Calculations on Ni2Cu5 in C2/m with MEAM (force field) yield a compression modulus of 155 GPa. Calculations on the neutral Nb vacancy in ferroelectric NbLiO₃ (40 atoms per supercell, pure elements as reference) with r2SCAN meta-GGA (remark: doubtful: it includes the strain energy of another functional's geometry) yield an energy of formation of 18.15 eV. Calculations on the face-centered cubic Ni (0 0 1) surface (t_film = 8.7 Å) with DFT (PBE) (remark: doubtful) yield a magnetic moment per atom of 0.66 μ_B/atom. Calculations on a slab model of the (100) surface of NiPdGeSi (thickness: approx. 8 Å, indexing: ordered cell, substitution: Zr for outermost Ge) with DFT (PBEsol) yield a work function φ of 3.96 eV.